Simulation summary

| compound | case | method | remark | oxygen-17 quadrupolar coupling C_Q [MHz] |
|---|---|---|---|---|
| amorphous InGaZnO₄ quenched at 270 K/ps | O atom (bonded to 2 Ga and 1 Zn at 1.84 to 1.99 Å), defect-free, quenched sample 8 | LAK on r2SCAN geometries | such values missed their lab check; a learned potential made the glass | 4.04 |